Formula, Symmetry, Case, Method, Remark, Result
Nb3Al2Mo4, P-3m1, -, DFT-r2SCAN, -, DOS within ~0.2 eV of E_F 0.587 states/eV per atom; shear modulus (VRH average) 71.43 GPa; VRH-averaged elastic modulus E 190.5 GPa; C11 293.3 GPa; C12 158.7 GPa; C13 120.2 GPa
MoFe3, Cmcm, -, DFT-r2SCAN, doubtful: it includes the strain energy of another functional's geometry, formation energy per atom 0.2 eV per atom
Fe2Co4Si3Ge, Pmm2, -, DFT-r2SCAN, -, net magnetic moment μ 0.6 μB per atom
Cu5Ge, "R32, #155", uniaxial [11-20] strain of +1.5%, DFT-r2SCAN, -, average transverse strain -0.520 %